| Formula | Case | Theory | Remark | Binding energy of the Ru 3d5/2 photoemission line (zero at the Fermi level, calibrated using one measured line) [eV] | ΔBE(Ru 3d5/2) vs. the substrate peak [eV] |
|---|---|---|---|---|---|
| pristine ruthenium (0001) substrate | surface Ru atom (bonded to 9 Ru, and to C and Hf of the adsorbate; 0.1 Å above the adsorbate-free surface's top heavy atom) beside intact adsorbed HfCp2Cl2, surface coverage 0.99 nm⁻² | RPBE ΔSCF on r²SCAN+rVV10 geometries | its lab check passed, but had no case like this; partly dissociated, with a bond stretched by over 18% | 279.69 | -0.31 |